HSE12 predicts that Cu3Au-type InNi₃ has a net spin moment of 0.4 μB per atom.
r2SCAN+rVV10 predicts that the manganese cadmium selenide MnCd₃Se₄ (P-42m) (in the unit cell of MnHg₃Se₄) has a net spin moment of 0.0 μB per atom.
r²SCAN predicts that NiSiO3 (R-3) (-1.5% uniaxial strain along [0001]) has a net spin moment of 0.4 μB per atom.
LDA (VWN) predicts that the niobium chromium carbide Nb₃CrC₄ (Pm-3m) has a net spin moment of 0.2 μB per atom.
r2SCAN+SOC gives the Re-Fe-Ni compound ReFeNi (P3m1) (remark: not the ground state) a net spin moment of 1.0 μB per atom.
r²SCAN predicts that CsCl-type CoSi (Pm-3m) has a net spin moment of 0.5 μB per atom.
GGA-PBEsol predicts that TiNbMoCo (F-43m) has a net spin moment of 0.0 μB per atom.
GGA-PBEsol gives the barium lanthanum neodymium nitride Ba₂LaNdN₂ (P4mm) a net spin moment of 0.5 μB per atom.
HSE predicts that MnAlF5 (Immm) (+2.4% biaxial strain in the (100) plane, other dimensions held) has a net spin moment of 0.7 μB per atom.
r²SCAN predicts that the sodium nickel oxide Na₂NiO₂ (R-3m) (in the unit cell of Ag₂NiO₂) has a net spin moment of 0.3 μB per atom.
r²SCAN predicts that the Mo-Mn-V-Pt compound Mo₂MnVPt₄ (Cmmm) (in the unit cell of Ta₂MnVPt₄) (remark: doubtful) has a net spin moment of 0.3 μB per atom.
HSE predicts that the barium indium iron fluoride BaInFeF₆ (P3m1) has a net spin moment of 0.6 μB per atom.
GGA-PBEsol predicts that FeSr₂O₂Cl₂ (I4/mmm) has a net spin moment of 0.5 μB per atom.
GGA-PBEsol predicts that the rubidium manganese lead sulfide Rb₂MnPbS₄ (I-42m) (remark: not the ground state; doubtful: it relaxed to a cell whose proportions differ from the given one's by over 8%) has a net spin moment of 0.0 μB per atom.
GGA-PBEsol gives TaRhAuMn (I-4m2) a net spin moment of 0.0 μB per atom.
BEEF-vdW gives the Mn-Rh-Ga compound MnRh₂Ga (Fm-3m) (ε_[001] = -0.75%, uniaxial) a net spin moment of 1.0 μB per atom.